Q: What does LDA give for Al3P2As (space group P3m1, no. 156)?
A: The heat of formation is -0.56 eV atom⁻¹.

Q: What does r²SCAN give for Rh2HfSc (space group Fm-3m, no. 225)?
A: The heat of formation is -1.00 eV atom⁻¹.